Calculated properties

Al1 As1 Ga2 Te3 [#1] by DFT-r2SCAN → shear modulus 25 GPa, tensile modulus 61 GPa
HoTe3 [Cmcm] by r²SCAN+D3 → shear modulus 26 GPa, tensile modulus 65 GPa